Calculations on Tl2HfBr2I4 [C2/m, no. 12] with PBEsol yield a mean atomic volume of 36.0 Å³ per atom.
With HISS, we obtain for MgZn2S2Te [P3m1, no. 156] (cell parameters taken from CdZn2S2Te) a calculated Eg (direct) of 1.752 eV.
Calculations on K2NaBi [P63/mmc] (-3% biaxial strain in the (0001) plane, other dimensions held) with r²SCAN yield an energy difference ΔE with respect to the unstrained lattice of 9.381 meV atom⁻¹ and a half-trace of the in-plane stress tensor (compression negative) of -1.359 GPa.
In the lab, MnNiO3 (R-3) shows a saturation moment per atom of 0.088 μB (298 K, room temperature, not ground state). With r²SCAN+rVV10, we obtain for ilmenite-type MnNiO3 [R-3, no. 148] a net magnetic moment μ of 0.20 μB/atom.